First-principles data

compound, space group, system, functional, remark, result
α-quartz GeO2, P3121, "Hf on Ge's site next to P on Ge's site, charge 0, spin 1/2, about C1 symmetry", HSE06 hybrid DFT, this charge is never the stable one, net spin on all the Ge atoms 0.56 electrons; net spin on all the Hf atoms 0.01 electrons; net spin on all the O atoms 0.44 electrons; net spin on all the P atoms 0.00 electrons
Ge, -, "W_Ge, experimental a₀, defect charge 0, spin state S = 1, approx. Td", DD-PBE0 on HSE06 geometries, -, net spin on all the Ge atoms 0.40 electrons; net spin on all the W atoms 1.60 electrons